Simulation summary

compound, case, functional, remark, initial-state O 1s binding-energy shift (relative to its element's mean in the defect-free film) [eV]
"a-InGaZnO4 (low density, 5.53 g/cc)", "O atom (neighbours Ga at 1.86 Å (which has 4 O), In at 2.20 Å (6 O), In at 2.22 Å (5 O), In at 2.29 Å (5 O)), no defects, quench #1", DFT-r2SCAN, not checked against measurements; a learned potential made the glass, 0.32